HISS predicts that N_i in cubic In2O3 (overall spin moment 2 μB when the defect charge is +1, 1 μB when it is 0) (remark: the host also self-traps holes; such values missed their lab check) has an emission width at 0 K (hole capture at charge 0) of 0.53 eV.
r2SCAN+rVV10 on rescaled r2SCAN geometries gives Br bound to the C vacancy in TaC (Fm-3m, #225) (Br coordinated by 6 Ta and 12 C) (remark: not checked against measurements; the small cell strains the interstitial, raising its energy) a binding energy of interstitial Br to the vacancy (positive if they attract, without zero-point energy) of 5.69 eV and a binding energy of interstitial Br to the vacancy (positive if they attract, with zero-point energy from r2SCAN) of 5.69 eV.
PBEsol ΔSCF on r2SCAN+rVV10 geometries gives a surface N atom (bonded to 2 H and 2 Si; donating 2 H bonds to N; 1.4 Å below the adsorbate-free surface's top heavy atom) beside the adsorbed product of the step N-WCl4* + N2H4 → N-WCl3(NHNH2)* + HCl (earlier: WCl5 binds at N-H and loses Cl as HCl) on β-Si3N4(0001) termination carrying 6.0 NH2 + 6.0 NH per nm² (at a coverage of 0.67/nm²) (remark: its lab check passed, but had no case like this; the product may have lower forms) a core-level N 1s binding energy (from the vacuum level of the adsorbate-free surface, calibrated to one measured line) of 402.80 eV and a core-level N 1s binding-energy shift (relative to the substrate's own line) of 2.25 eV.
r²SCAN gives Cl diffusion along the Σ5(310)[001] STGB in fcc Cu (remark: this method missed its lab check) an activation energy including any defect formation (along [001]) of 1.00 eV, an activation energy including any defect formation (along [1-30]) of 1.35 eV, an activation energy in the easiest direction minus the bulk's of -0.44 eV and an activation energy in the easiest direction minus the bulk's, plus the segregation energy of -1.76 eV.